First-principles data

CeNi2Al5 (Immm) was studied in r2SCAN meta-GGA, where its distance between the nearest nickel and aluminum atoms equals 2.27 angstrom and its distance between the nearest cerium and nickel atoms equals 3.19 angstrom.
Within r²SCAN+rVV10 shifted to the HSE06 gap, C3H6KO7P (P2_12_12_1, orthorhombic) is found to have a direct absorption onset at α = 1 μm⁻¹ of 6.80 eV, a theoretical offset of the absorption onset above the band gap of 0.09 eV, a direct absorption onset at α = 10 μm⁻¹ of 8.21 eV, an α_direct at λ = 589 nm of 0.00 per μm and an ideal solar conversion efficiency of a 0.5 micron thick PV cell without phonon-assisted absorption of 0.0 %.